Calculated properties

Calculations on a top In atom (originally bonded to 5 O) carrying 2 dmae (the surface has 2 H on its O atoms; dmae = 2-dimethylaminoethoxide) on bare bixbyite In₂O₃(111) surface (periodic surface cell, 1.78 nm² in area) with r²SCAN+rVV10 (remark: a state may be metastable) yield a QTAIM charge of the In atom of 1.90 e, a Σq_Bader over the ligands of -1.22 e, an outward shift of the In atom of 0.05 angstrom, a smallest bond length linking the indium atom to the surface of 2.07 angstrom and a CN of In to the surface (remaining bonds, excluding ligands) of 3.